Simulation summary

## CaC6 in Pm-3m, on the lattice of CaB6
r2SCAN results
density of states within about 0.2 eV of the Fermi level: 0.360 states/eV per atom

## δ-titanium dihydride
PBEsol results
density of states within about 0.2 eV of the Fermi level: 0.561 states/eV per atom
mean Fermi velocity: 1.952 10⁵ m/s
Drude plasma energy (mean over directions): 2.962 eV
resistivity times mean free path, ρλ (mean over directions): 10.63 10⁻¹⁶ Ω m²

## B2 CoAl in Pm-3m, -1% biaxial strain in the (001) plane
r2SCAN results
density of states within about 0.2 eV of the Fermi level: 0.348 states/eV per atom
mean Fermi velocity: 2.945 10⁵ m/s
Drude plasma energy (mean over directions): 3.830 eV
Drude plasma energy (in the basal plane): 3.772 eV
Drude plasma energy (along c): 3.945 eV
resistivity times mean free path, ρλ (mean over directions): 19.50 10⁻¹⁶ Ω m²

## VHfCSi in P4/mmm, tetragonal
r2SCAN results
density of states within about 0.2 eV of the Fermi level: 0.646 states/eV per atom
mean Fermi velocity: 3.212 10⁵ m/s

## body-centered cubic molybdenum, P = 10 GPa
vdW-DF-C09 results
density of states within about 0.2 eV of the Fermi level: 0.616 states/eV per atom
mean Fermi velocity: 8.223 10⁵ m/s

## MoSi2-type PdTi2 in I4/mmm, tetragonal, biaxially strained by +0.75% in the (001) plane
vdW-DF-cx results
density of states within about 0.2 eV of the Fermi level: 0.610 states/eV per atom
mean Fermi velocity: 4.258 10⁵ m/s

## AlCuRh in F-43m, cubic
PBEsol results
density of states within about 0.2 eV of the Fermi level: 0.454 states/eV per atom
mean Fermi velocity: 5.726 10⁵ m/s
shear modulus (Hill average): 6.49 GPa
Young's modulus (Hill average): 19.20 GPa
elastic constant C11: 162.1 GPa
elastic constant C12: 147.3 GPa

## Ti2ZrHfN4 in Cmmm, orthorhombic
PBEsol results
density of states within about 0.2 eV of the Fermi level: 0.402 states/eV per atom